DFT results

We ran HSE06@PBE on SnPt2S3Se3 in Cm and found that its theoretical direct band gap is 1.211 eV.